CaRuPb2O6 (P21/c), neutral Pb vacancy, 40-atom cell; HSE06; D(E) averaged from about 0.4 eV below to about 0.4 eV above EF: 0.084 states/eV per atom; spin polarisation near the Fermi level: 77.17 %; net magnetic moment of the simulation cell (spin only): 6 Bohr magnetons; maximum local spin moment: 1.471 Bohr magnetons
Sr₂Zr₃O₈ (C2/m, no. 12); r2SCAN; E_form: -3.57 eV atom⁻¹
InGa₄AlSb₆ (Cm, no. 8), (010) surface, film thickness 6.5 Å; r2SCAN; electron affinity χ: 4.38 eV
Ba₂Sr₃Ca₄ (C2/m, no. 12), V_Ca (q = 0) (next to 2 Ba, 4 Ca and 6 Sr), 36-atom supercell, elemental reference states; HSE06 (remark: doubtful: it includes the strain energy of another functional's geometry); E_form: 0.93 eV